At the PET-OMat-S (machine-learned potential) level, Ta2Nb2Ru5Co [P-1, #2] shows a S-wave velocity of the polycrystalline material of 2.809 km/s and an elastic Debye temperature θ_D of 377.4 K. At the HSE06@PBE level, Zn2Ga3AlO8 [R-3m] (+3.6% shear strain between [1-100] and [0001]) shows a computed band gap of 4.64 eV. At the MACE-MPA-0 (machine-learned potential) level, Nb2Ru [P-3m1, #164] shows a polycrystalline shear modulus in the Voigt-Reuss-Hill approximation of 73.48 GPa, a Young's modulus (Voigt–Reuss–Hill average) of 199.2 GPa, an elastic stiffness constant C11 of 329.9 GPa, an elastic stiffness constant C12 of 187.0 GPa, an elastic stiffness constant C13 of 185.7 GPa and an elastic stiffness constant C33 of 296.4 GPa. According to DFT (LDA), Fe3Cu2 [P-3m1, #164] (remark: doubtful: it includes the strain energy of another functional's geometry) has a heat of formation of 0.60 eV per atom. At the DFT-HSE06 level, Co3PtNi2 [P2/m, #10] (+1.5% [010] uniaxial strain) shows a net magnetic moment μ of 1.36 μ_B/atom. At the rVV10 level, C7H3IN4 [P21, #4] (at 1.5 GPa) (remark: doubtful) shows a hole effective mass (harmonic mean over directions) of 1.205 mₑ. According to HSE06+D3, W2MoSe4Te2 [P3m1] (+1.5% biaxial strain in the (0001) plane) has a CBM effective mass of 0.38 mₑ. At the BEEF-vdW level, Ir3Co4 [Immm, #71] (at 3 GPa) shows a net magnetic moment μ of 0.74 μ_B/atom. According to DFT (LDA), CaMoO4 [I41/a, #88] (at 16 GPa) has a CBM effective mass of 3.16 mₑ. At the PET-OMat-S (machine-learned potential) level, Nb3W4Mo [P4/mmm, #123] shows a lowest optical phonon frequency at Γ (imaginary shown as negative) of 59.48 cm-1. According to HSE06+D3(BJ), C4H4GaI3N2 [P-1, #2] (at 4 GPa) has a computed band gap of 3.00 eV. According to vdW-DF2, CoNi2 [C2/m, #12] has a DOS within ~0.2 eV of E_F of 1.054 states/eV per atom, a spin polarisation near the Fermi level of -70.95 % and a highest spin moment of any atom of 1.595 μ_B. At the CHGNet 0.3.0 (machine-learned potential) level, Zr2InN MAX phase (+1% [0001] uniaxial strain) shows a mean atomic volume of 18.0 A^3/atom. According to B1WC, Cs2MgGeS4 [I-42m, #121] has a computed smallest direct gap of 3.960 eV. At the DFT-r2SCAN level, ordered LaCdSi0.25Ge0.75 [C2, #5] shows a bulk modulus B_0 of 67 GPa. According to DFT-r2SCAN, Rb2KCu3P2 [R-3m] has an optical transition energy (median) of 3.934 eV.